Simulation summary

A Mg atom occupying a B lattice site paired with an O atom occupying a N lattice site in hexagonal BN (at the measured lattice, charge -1, spin 1/2, about Cs symmetry, nucleus: B with 3 N at 1.48 to 1.51 Å, with the most spin) was studied in HSE06 (remark: in a test radical the isotropic part was over 25% off the all-electron value), where its smallest-magnitude principal value of the ¹¹B hyperfine tensor equals 53.4 MHz, its intermediate-magnitude principal value of A(¹¹B) equals 53.6 MHz, its ¹¹B principal hyperfine component A_zz (largest in magnitude) equals 132 MHz and its core contribution to A_iso(¹¹B) equals -33.2 MHz.